Simulation summary

| formula | symmetry | method | remark | ΔE relative to the Fmm2 configuration [meV atom⁻¹] |
|---|---|---|---|---|
| TaTi3Zn2Si2 | Cmcm | optB88-vdW | doubtful: it includes the strain energy of another functional's geometry | -23.05 |
| orthorhombic Tl2Ga2SeTe3 | Cmmm | PBEsol | - | -0.280 |
| orthorhombic Na4Mg2SeS3 | Pmm2 | SevenNet-l3i5 (machine-learned potential) | - | 1.627 |